Compound  Symmetry  System  Method  Remark  Result
ruthenium aluminide  Pm3̄m  Ru randomly substituted for Al, 2.8 per 100 lattice sites, or 6% of the Al sites, begun with parallel moments  DFT-PBEsol  -  mean size of an atom's magnetic moment 0.04 μB; largest size of an atom's magnetic moment 1.28 μB
wurtzite gallium nitride  -  Si incorporated on the Ga sublattice complexed with Li incorporated on the Ga sublattice, charge -1, atom: Li with 4 N at 2.01 to 2.13 Å, part of the defect  r2SCAN ΔSCF  such values missed their lab check, which had only other elements  core-level Li 1s binding-energy shift (relative to Li on Ga's site at charge -2) 0.62 eV; initial-state part of the Li 1s shift (relative to Li on Ga's site at charge -2) 0.59 eV; final-state (screening) part of the Li 1s shift (relative to Li on Ga's site at charge -2) 0.03 eV
cubic gallium phosphide  -  vanadium incorporated on the Ga sublattice, net spin 2 μB at charge 0 and 3 μB at charge -1  HISS  this method missed its lab check  transition level above valence band (0/-1) 1.64 eV; transition level below conduction band (0/-1) 0.91 eV
Co monomer at an A step (square microfacet) on Zn(0001)  -  -  r2SCAN+rVV10  this method missed its lab check on barriers; the adatom is metastable, as it's lower once it enters or rearranges the surface  hopping barrier along the step's foot 0.198 eV
Zr(cyclo[C(CH2)CHCHCHCH]) adsorbed on Al-terminated D023-ZrAl3(110)  -  -  rev-vdW-DF2  this method missed its lab check  formation energy (against Zr(s), CH4(g) and H2(g)) 4.44 eV
SiH₃F(ads) → SiH₃(ads) + F(ads) on HfSi(210) (Si termination, b < c < a setting)  -  -  r2SCAN+rVV10//rev-vdW-DF2  the same calculation in rev-vdW-DF2 missed its lab check  activation barrier from the adsorbed reactant 0.63 eV; energy of the transition state relative to the gas-phase reactant -0.91 eV
(110)-cut slab of B1-ZnO (Fm-3m) with 10 cationic layers and vacuum on both sides  -  2×2 cell, with 5 H2O taken up on each face per 51 Å² cell  PBEsol on r2SCAN+rVV10 geometries  not checked against measurements  energy relative to the bulk wurtzite (P63mc) phase and free H2O at 0 K 145.9 meV per cation; energy of the crystal that it was cut from relative to the bulk wurtzite (P63mc) phase 226.5 meV per cation
adsorbed Cu monomer on Ag(111) stretched biaxially by 3%  -  -  transition-state theory on PBEsol with r2SCAN+rVV10's prefactor  not checked against measurements; only a scale, as the barrier is under 3 kT  rate per path of hopping in the easiest direction (100 °C) 1.4e+11 s⁻¹; rate per path of hopping in the easiest direction (250 °C) 3e+11 s⁻¹; rate per path of hopping in the easiest direction (400 °C) 4.7e+11 s⁻¹
bare NiO(100)  -  etch step COF2(g) → COF (on 1 Ni and 1 O) + F (on 2 Ni), with the surface's Ni-O parted (COF2 breaking its C-F bond), 1.38 nm² cell  HSE06-D3(BJ)//r2SCAN+rVV10  not checked against measurements; no Hubbard U  reaction energy (from the separated reactants to the product) -0.31 eV
InGaZnO₄ quenched into the amorphous state at 3 K ps⁻¹  -  In atom (bonded to 6 O; 3.10 Å from the defect) at interstitial H (charge -1; as H on metal; nearest metals In at 1.8 Å, Zn at 2.5 Å, Ga at 2.9 Å, In at 3.1 Å and Ga at 3.1 Å)  DFT-r2SCAN  such values missed their lab check, which had only other elements; a learned potential made the glass; usually not the lowest form at this charge; includes a lasting rearrangement of the glass  quadrupole coupling C_Q of ¹¹⁵In -256 MHz; field-gradient asymmetry η 0.81
SiHCl₃(ads) → SiHCl₂(ads) + Cl(ads) on MoSi₂(112) (tetragonal, Si termination, O precoverage 12.1 nm⁻²)  -  1.24 nm² cell  RPBE//rev-vdW-DF2  the layer has a lower arrangement that the search missed; the surface itself rearranges; may include a further rebuilding of the surface; the barrier may be too low, as DFT didn't follow the whole path  energy of the transition state relative to the gas-phase reactant 1.77 eV
the reaction RhH(CO)4* → RhH(CO)3* + CO* on Rh(111) precovered with 6.0 NH per nm²  -  1.01 nm² cell  optB88-vdW//rev-vdW-DF2  the same calculation in rev-vdW-DF2 missed its lab check on clean surfaces' barriers; no saddle, as the path falls straight to the products  energy of the proposed path's top relative to the gas-phase reactant -2.83 eV